Compound, Symmetry, Method, Elastic constant (C11) [GPa], Elastic constant (C12) [GPa], Elastic constant (C13) [GPa], Elastic constant (C22) [GPa], Elastic constant (C23) [GPa], Elastic constant (C33) [GPa]
SrInAl, "Ima2, no. 46", r²SCAN, 85.5, 32.2, 19.0, 70.3, 27.3, 79.5
BaMo₂O₃(PO₄)(P₂O₇), "Cc, no. 9", r2SCAN+U, 90.8, 31.3, 34.8, 101, 27.3, 160